Simulation summary

| formula | space group | method | result |
|---|---|---|---|
| Ba3PbCl4F4 | P4mm, tetragonal | r2SCAN shifted to the HSE06 gap | ordinary refractive index at 589 nm 1.82; index of refraction along c at a wavelength of 589 nm 1.80 |
| TlTcH2Br8 | C2/m, monoclinic | r2SCAN+rVV10 shifted to the HSE06 gap | index of refraction along c at a wavelength of 589 nm 1.12; refractive index along the b axis at 589 nm 2.36; refractive index along a* (λ = 589 nm) 2.54 |
| Rb3CeBi3S8 | R-3m, rhombohedral | r2SCAN+rVV10 shifted to the HSE06 gap | ordinary refractive index at 589 nm 2.79; index of refraction along c at a wavelength of 589 nm 2.42 |
| NaTlCl4 | I41/a | r2SCAN+rVV10 shifted to the HSE06 gap | ordinary refractive index at 589 nm 1.99; index of refraction along c at a wavelength of 589 nm 1.90 |
| 1:2 ordered perovskite Ba3MgTa2O9 | - | r2SCAN shifted to the HSE06 gap | ordinary refractive index at 589 nm 2.08; index of refraction along c at a wavelength of 589 nm 2.06 |
| K2CuAs | Cmcm | r2SCAN+rVV10 shifted to the HSE06 gap | na(589 nm) 2.52; refractive index along the b axis at 589 nm 2.96; index of refraction along c at a wavelength of 589 nm 3.24 |
| RbAgNiCl6 | P312, trigonal | r2SCAN+U+rVV10 shifted to the HSE06 gap | ordinary refractive index at 589 nm 2.66; index of refraction along c at a wavelength of 589 nm 1.49 |
| Ca2B2O5 | P-1, triclinic | r2SCAN shifted to the HSE06 gap | refractive index at 589 nm for light polarized at 35° to a 1.60; refractive index at 589 nm for light polarized at 55° to a 1.67; 589 nm refractive index along an indicatrix axis inclined at 28° to b 1.68 |
| Mn2V2O7 | P21/c, monoclinic | r2SCAN+U shifted to the HSE06 gap | refractive index at 589 nm at 17° to the c axis 2.39; refractive index along the b axis at 589 nm 2.40; refractive index at 589 nm for light polarized at 24° to a 2.52 |
| Pb6CdTeO10 | C2221 | r2SCAN shifted to the HSE06 gap | na(589 nm) 2.41; refractive index along the b axis at 589 nm 2.44; index of refraction along c at a wavelength of 589 nm 2.45 |
| C11H9F2NO3 | P21, monoclinic | r2SCAN+rVV10 shifted to the HSE06 gap | refractive index at 589 nm for light polarized at 37° to a 1.62; refractive index along the b axis at 589 nm 1.72; refractive index at 589 nm at 27° to the c axis 1.74 |
| FeP3O9 | P-1, triclinic | r2SCAN+U shifted to the HSE06 gap | 589 nm refractive index along an indicatrix axis inclined at 19° to b 1.67; refractive index at 589 nm for light polarized at 42° to a 1.70; refractive index at 589 nm for light polarized at 54° to a 1.77 |
| BaZrF6 | Cmme | r2SCAN shifted to the HSE06 gap | na(589 nm) 1.55; refractive index along the b axis at 589 nm 1.57; index of refraction along c at a wavelength of 589 nm 1.55 |
| Na3Ag3CoCl8 | R-3m, rhombohedral | r2SCAN+U shifted to the HSE06 gap | ordinary refractive index at 589 nm 1.77; index of refraction along c at a wavelength of 589 nm 1.79 |
| Ta2MoO6 | P-31m, trigonal | r2SCAN+U shifted to the HSE06 gap | ordinary refractive index at 589 nm 2.54; index of refraction along c at a wavelength of 589 nm 2.29 |
| Zr(NH3)F4 | P-1, triclinic | r2SCAN+rVV10 shifted to the HSE06 gap | 589 nm refractive index along an indicatrix axis inclined at 7° to b 1.57; refractive index at 589 nm for light polarized at 19° to a 1.60; refractive index at 589 nm for light polarized nearly perpendicular to the ab plane 1.62 |
| Cu2ZrTeS2 | C2/m, monoclinic | r2SCAN shifted to the HSE06 gap | refractive index at 589 nm at 3° to the c axis 3.46; refractive index along the b axis at 589 nm 3.46; refractive index n for 589 nm light polarised nearly normal to the b–c plane 4.33 |
| C2H10CdCl4N2 | P21/c, monoclinic | r2SCAN+rVV10 shifted to the HSE06 gap | refractive index at 589 nm for light polarized at 34° to a 1.72; refractive index along the b axis at 589 nm 1.74; refractive index at 589 nm at 32° to the c axis 1.74 |
| Ca2MnNpO6 | R-3 | r2SCAN+U shifted to the HSE06 gap | ordinary refractive index at 589 nm 2.84; index of refraction along c at a wavelength of 589 nm 2.82 |
| Cs2MgH4 | I4/mmm, tetragonal | r2SCAN shifted to the HSE06 gap | ordinary refractive index at 589 nm 1.88; index of refraction along c at a wavelength of 589 nm 1.87 |
| Ca2PdO4 | Pbam, orthorhombic | r2SCAN shifted to the HSE06 gap | na(589 nm) 2.34; refractive index along the b axis at 589 nm 2.36; index of refraction along c at a wavelength of 589 nm 2.58 |
| Cu4ZrTe4 | I-42m | r2SCAN+rVV10 shifted to the HSE06 gap | ordinary refractive index at 589 nm 3.78; index of refraction along c at a wavelength of 589 nm 3.83 |
| C13H11NO | P-1, triclinic | r2SCAN+rVV10 shifted to the HSE06 gap | refractive index n for 589 nm light polarised nearly perpendicular to (010) 1.64; refractive index at 589 nm for light polarized at 8° to a 1.93; refractive index at 589 nm at 19° to the c axis 2.14 |
| Li5CrO4 | P2/m, monoclinic | r2SCAN+U shifted to the HSE06 gap | refractive index at 589 nm at 42° to the c axis 1.80; refractive index along the b axis at 589 nm 1.85; refractive index at 589 nm for light polarized at 43° to a 1.86 |
| Ag2PbSnCl6 | R3 | r2SCAN+rVV10 shifted to the HSE06 gap | ordinary refractive index at 589 nm 2.13; index of refraction along c at a wavelength of 589 nm 2.06 |
| HgGeWO6 | P312 | r2SCAN shifted to the HSE06 gap | ordinary refractive index at 589 nm 2.36; index of refraction along c at a wavelength of 589 nm 2.30 |
| Ag2PbRuCl8 | P-1, triclinic | r2SCAN+rVV10 shifted to the HSE06 gap | refractive index at 589 nm at 16° to the c axis 1.46; refractive index at 589 nm for light polarized at 41° to a 1.97; 589 nm refractive index along an indicatrix axis inclined at 47° to b 2.07 |
| BaSr2ZrO5 | Immm, orthorhombic | r2SCAN shifted to the HSE06 gap | na(589 nm) 1.96; refractive index along the b axis at 589 nm 1.94; index of refraction along c at a wavelength of 589 nm 1.96 |
| AgBS2 | I-42d, tetragonal | r2SCAN shifted to the HSE06 gap | ordinary refractive index at 589 nm 2.76; index of refraction along c at a wavelength of 589 nm 2.65 |
| Ac2MgFeO6 | C2/m, monoclinic | r2SCAN+U shifted to the HSE06 gap | refractive index along a* (λ = 589 nm) 1.82; refractive index along the b axis at 589 nm 2.86; index of refraction along c at a wavelength of 589 nm 2.98 |
| AlMoSbO6 | P-31c, trigonal | r2SCAN shifted to the HSE06 gap | ordinary refractive index at 589 nm 2.34; index of refraction along c at a wavelength of 589 nm 2.29 |
| Gd(BF4)3 | P63/m, hexagonal | r2SCAN shifted to the HSE06 gap | ordinary refractive index at 589 nm 1.36; index of refraction along c at a wavelength of 589 nm 1.37 |